Relaxed structures from a DFT study of Hf on Al's site next to N on O's site in Al2O3 (R-3c)

They can include metastable forms, forms that only their symmetry keeps from distorting, and reference structures, such as a clean host or a free molecule. Many lattices were held, and may come from another functional. Learned potentials proposed many of the starting structures, and made any amorphous part.

A supercell with the defect (75 Al, 1 Hf, 1 N and 113 O atoms, charge -1, net moment 1 μB), relaxed in HSE06:
190
Lattice="4.7596 10.9917 -4.3321 7.1393 -9.6178 -4.3321 -11.8989 -1.374 -4.3321" pbc="T T T"
Al -0.001 -0.005 -11.076
Al -0.004 -2.748 -10.586
Al -2.379 1.371 -10.6
Al 2.375 1.375 -10.591
O -3.103 -2.861 -9.754
O -0.727 -1.265 -9.76
O 4.026 -1.259 -9.752
O -3.303 0.001 -9.76
O 1.458 -0.002 -9.756
O -0.724 1.264 -9.769
O -3.106 2.861 -9.763
O 1.648 2.862 -9.755
O -0.922 4.118 -9.751
O -3.105 5.38 -9.755
O -3.108 -5.379 -9.745
O -0.925 -4.12 -9.743
O 1.645 -2.852 -9.747
O 6.202 0.001 -9.739
O 4.017 1.263 -9.742
Al -4.751 -5.488 -8.895
Al -0.01 -5.492 -8.901
Al -2.377 -1.37 -8.899
Al 2.379 -1.371 -8.907
Al 7.139 -1.368 -8.905
Al -4.759 2.749 -8.914
Al -0.003 2.741 -8.913
Al 4.742 2.748 -8.892
Al -2.38 6.861 -8.908
Al -4.764 -8.238 -8.42
Al -2.383 -4.111 -8.419
Al 2.368 -4.116 -8.425
Al -4.75 0.002 -8.418
Al 0.006 0.002 -8.432
Al 4.761 0.007 -8.428
Al 9.53 -0.006 -8.419
Al -2.384 4.111 -8.42
Al 2.375 4.12 -8.425
Al -4.763 8.238 -8.426
O -3.844 -9.618 -7.591
O -6.413 -8.357 -7.593
O -1.661 -8.356 -7.582
O -4.029 -6.76 -7.574
O 0.685 -6.735 -7.571
O -6.214 -5.498 -7.58
O -1.476 -5.486 -7.574
O 3.298 -5.482 -7.576
O -4.034 -4.239 -7.581
O 0.72 -4.226 -7.58
O 5.487 -4.168 -7.597
O -6.411 -2.642 -7.588
O -1.652 -2.639 -7.579
O 3.109 -2.63 -7.584
O 7.87 -2.632 -7.581
O -3.851 -1.409 -7.634
O 0.929 -1.371 -7.586
O 5.685 -1.36 -7.583
O 10.441 -1.382 -7.569
O -6.405 -0.111 -7.581
O -1.635 -0.119 -7.633
O 3.117 -0.114 -7.586
O 7.872 -0.111 -7.584
O -4.046 1.52 -7.624
O 0.763 1.491 -7.62
O 5.482 1.485 -7.575
O 10.25 1.487 -7.588
O -1.451 2.736 -7.594
O 3.302 2.749 -7.581
O 8.063 2.745 -7.587
O -6.23 2.756 -7.585
O -4.053 4.04 -7.619
O 0.73 4.012 -7.585
O 5.481 4.014 -7.569
O -6.414 5.608 -7.581
O -1.656 5.6 -7.582
O 3.107 5.594 -7.576
O -3.839 6.873 -7.587
O 0.919 6.861 -7.58
O -6.405 8.127 -7.576
O -1.659 8.12 -7.581
O -4.048 9.723 -7.581
Al -7.138 -6.873 -6.741
Al -2.385 -6.87 -6.737
Al 2.327 -6.835 -6.716
Al -4.758 -2.746 -6.742
Al -0.004 -2.741 -6.737
Al 4.762 -2.724 -6.742
Al 9.519 -2.745 -6.733
Al -2.398 1.341 -6.74
Al -7.14 1.377 -6.736
Al 2.388 1.368 -6.743
Al 7.138 1.374 -6.738
Al -4.761 5.504 -6.743
Al -0.003 5.495 -6.739
Al 4.759 5.494 -6.736
Al -2.401 9.607 -6.744
Al 2.339 -9.613 -6.262
Al -4.761 -5.498 -6.253
Al -0.023 -5.488 -6.255
Al 4.778 -5.467 -6.256
Al -7.145 -1.375 -6.263
Al 2.388 -1.385 -6.264
Al 7.146 -1.369 -6.257
Al 0.02 2.746 -6.278
Al 4.762 2.749 -6.254
Al -9.51 2.762 -6.257
Al -4.77 2.764 -6.272
Al -2.377 6.882 -6.267
Al 2.383 6.858 -6.258
Al 7.142 6.861 -6.258
Al -2.394 -1.356 -6.238
N -3.157 0.115 -5.475
O -0.772 1.334 -5.489
O -3.136 2.795 -5.494
O 4.026 -9.74 -5.419
O 1.618 -8.127 -5.368
O 6.413 -8.14 -5.44
O -0.933 -6.869 -5.411
O 3.838 -6.868 -5.434
O -3.113 -5.611 -5.41
O 1.638 -5.603 -5.412
O 6.425 -5.593 -5.389
O -5.494 -4.024 -5.414
O -0.731 -4.019 -5.406
O 4.039 -4.005 -5.414
O -8.06 -2.756 -5.42
O -3.312 -2.773 -5.419
O 1.475 -2.767 -5.427
O 6.224 -2.742 -5.413
O -10.235 -1.496 -5.409
O -5.521 -1.519 -5.419
O -0.694 -1.517 -5.425
O 4.038 -1.487 -5.42
O -7.885 0.11 -5.427
O 1.693 0.1 -5.419
O 6.408 0.114 -5.426
O -10.435 1.379 -5.413
O -5.728 1.397 -5.424
O 3.848 1.376 -5.413
O -7.884 2.646 -5.409
O 1.672 2.641 -5.423
O 6.408 2.638 -5.424
O -0.714 4.249 -5.425
O 4.031 4.232 -5.411
O -5.505 4.251 -5.418
O -3.313 5.538 -5.42
O 1.463 5.497 -5.411
O 6.214 5.492 -5.423
O 4.034 6.75 -5.412
O -0.725 6.768 -5.423
O 1.655 8.342 -5.407
O 6.42 8.341 -5.407
O 3.853 9.588 -5.367
Al 4.757 -8.25 -4.592
Al -2.384 -4.125 -4.57
Al 2.387 -4.126 -4.572
Al -9.519 -0.003 -4.571
Al -4.792 -0.011 -4.622
Al 0.052 -0.039 -4.584
Al 4.769 0 -4.574
Al 2.385 4.122 -4.571
Al -2.378 4.189 -4.598
Al 4.768 8.228 -4.559
Al 2.369 -6.883 -4.085
Al 0.009 -2.756 -4.088
Al 4.771 -2.752 -4.095
Al -4.762 -2.75 -4.092
Al -7.145 1.374 -4.088
Al 2.392 1.374 -4.095
Al 0.007 5.504 -4.091
Al 4.759 5.494 -4.092
Hf -2.383 1.332 -4.023
O 3.109 -5.395 -3.257
O 0.821 -1.311 -3.261
O -6.287 -0.041 -3.268
O 3.317 -0.002 -3.25
O 0.928 -4.131 -3.248
O -1.649 -2.892 -3.241
O 3.13 -2.879 -3.248
O -4.057 -1.285 -3.217
O -1.284 -0.22 -3.192
O -4.285 1.268 -3.181
O 0.748 1.257 -3.244
O 3.113 2.862 -3.25
O -1.557 3.038 -3.218
O 0.946 4.137 -3.244
O 3.114 5.391 -3.246
Al -2.392 -1.407 -2.393
Al 2.417 -1.395 -2.409
Al 0.049 2.761 -2.387
Al 0.031 -0.053 -1.913
